Calculated properties

dissociation of H from adsorbed BHOC(CH3)(CHC(CH3)(O)), leaving BOC(CH3)(CHC(CH3)(O))* with H* also adsorbed, at Pt(111); rev-vdW-DF2 (remark: the saddle has no imaginary mode on a rigid slab); stretched B-H bond length in the TS geometry (bond breaking) 1.28 angstrom; net adsorbate charge at the transition state from Bader analysis 0.21 e; zero-point vibrational energy correction to the forward reaction barrier -0.06 eV